First-principles data

compound  symmetry  system  functional  WF [eV]
Ta2V3Os(10-11) surface  P63/mmc, no. 194  -  DFT-r2SCAN  3.91
Sc3Ga4(010) surface  Cmcm, no. 63  -  DFT-r2SCAN  3.95
orthorhombic perovskite CaRuO3(100) surface  -  -  DFT-r2SCAN  4.50
TaV2C2(01-18) surface  R-3m, no. 166  -  DFT (LDA)  4.08
Ti5GaSb2  I4/mcm  (111) surface  DFT-r2SCAN  4.01
PdZnIn  Cmcm  (001) surface  DFT-r2SCAN  4.22
Zr3CAs(130) surface  Cmcm, no. 63  -  DFT-r2SCAN  3.66
ThAg2(10-11) surface  P6/mmm, no. 191  -  r2SCAN+rVV10  3.58